Calculated properties

Task: estimate the DFT-PBEsol result for the (010) surface of tantalum niobium carbide TaNbC₂ in C2/m, #12 (7.9 Å thick film).
Answer: surface energy 3.59 J/m2

Task: estimate the DFT (LDA) result for the (010) surface of cadmium zinc oxide CdZnO₂ in Pmn2₁, #31 (18.3 Å thick film).
Answer: calculated band gap 0.00 eV

Q: What does DFT-PBE give for the (001) surface of B31 nickel monosilicide (13.8 Å thick film)?
A: The work function is 4.43 eV.
As measured, NiSi (Pnma) has a work function of 4.82 eV.

Q: What does DFT-PBE give for the (100) surface of Pd-Au-Sn compound PdAuSn₈ in C222, #21 (6.6 Å thick film)?
A: The density of states within about 0.2 eV of the Fermi level is 0.389 states/eV per atom.

Q: What does DFT-PBEsol give for the (110) surface of tantalum vanadium carbide TaVC₂ in P4/mmm, #123 (4.3 Å thick film)?
A: The calculated band gap is 0.00 eV.

Task: estimate the PET-OMat-S (machine-learned potential) result for CaGa2 in P63/mmc.
Answer: volume 21.6 Å³/atom

Q: What does HSE03 give for a (010) film of CaSb2 (about 9 Å thick) (remark: doubtful: this k-mesh is coarse for a metal)?
A: The work function is 3.85 eV.

Q: What does DFT-PBE give for Zr₂CN in P4/mmm, #123?
A: The density of states within about 0.4 eV of the Fermi level is 0.246 states/eV per atom.

Task: estimate the PBE+D3(BJ) result for an atomically thin sheet of BiSbSTe₂ in R3m, #160 (3-layer slab) (remark: doubtful).
Answer: electron affinity 4.41 eV

Task: estimate the DFT-PBEsol result for the (11-20) surface of Cu₂ScN₂I in P-6m2, #187 (8.1 Å thick film).
Answer: surface energy 0.60 J/m2

Task: estimate the optB88-vdW result for a sheet of HfTe2 in P-3m1 (2 layers).
Answer: cleavage energy 0.38 J/m2

Q: What does DFT (LDA) give for V_{Ga}⁰ (site 2 of 2) in gallium aluminum antimonide Ga₃AlSb₄ in Pmm2, #25 (32-atom supercell)?
A: The mean outward shift of the defect site's first shell of neighbours is -0.369 Å and the largest shift of a host atom is 0.378 Å.

Task: estimate the DFT-PBEsol result for Si_{Al} (4-fold site) in Al₂CTe in R3m, #160 (1 in every 32 substituted).
Answer: substitution energy 0.79 eV

Task: estimate the PET-MAD-S 1.6 (machine-learned potential) result for Ga₅P₂As₂Sb in Cm, #8.
Answer: shear modulus (Hill average) 41.71 GPa and Young's modulus (Hill average) 103.0 GPa

Q: What does DFT-PBEsol give for the gallium indium nitride Ga₂InN₃ in P-3m1, #164?
A: The volume is 10.5 Å³/atom.

Task: estimate the PBE+D3 result for a (10-10)-oriented film of Li-La-Bi compound Li₃LaBi₂ (~12 Å thick, outermost Li replaced by In).
Answer: density of states within about 0.2 eV of the Fermi level 0.353 states/eV per atom

Task: estimate the DFT-PBEsol result for the (110) surface of Ru-Ga-Al compound Ru₂GaAl in P4/mmm, #123 (4.2 Å thick film).
Answer: surface energy 2.38 J/m2

Q: What does DFT-PBE give for a (110)-oriented film of Co-Fe compound CoFe (ca. 8 Å thick)?
A: The net moment is 2.23 μB/atom.

Task: estimate the revPBE result for the hafnium zirconium carbide HfZrC₂ in R-3m, #166.
Answer: density of states within about 0.4 eV of the Fermi level 0.156 states/eV per atom

Q: What does rev-vdW-DF2 give for the (010) surface of orthorhombic palladium monosilicide (6.9 Å thick film)?
A: The work function is 4.77 eV.

Task: estimate the HSE06@PBE result for the (10-10) surface of aluminum gallium nitride AlGa₅N₆ in P31m, #157 (14.4 Å thick film).
Answer: calculated band gap 3.19 eV

Q: What does DFT-PBEsol give for the (100) surface of ZrHfSiGe in Pmn2₁, #31 (7.6 Å thick film)?
A: The surface energy is 1.90 J/m2.

Task: estimate the PET-OMAD-S+D3(BJ) (machine-learned potential) result for NbS₂Cl₂ in C2/m, #12.
Answer: energy of formation -1.21 eV/atom

Task: estimate the DFT-PBEsol result for the barium lead niobium oxide BaPbNb₂O₆ in Fm-3m, #225.
Answer: density of states within about 0.4 eV of the Fermi level 0.295 states/eV per atom